When Mo4S5SeTe2 (space group P3m1) is calculated with PBE+D3(BJ), the lattice constant a is 3.247 Å and the c is 25.07 Å.
We ran r2SCAN on substitutional Bi on the Si site (BiSi) (site 1 of 6) in BaLaAuSi3 (space group Amm2) (1 of 12 replaced) and found that its electronic density of states near the Fermi level (within about 0.4 eV) is 0.429 states/eV per atom.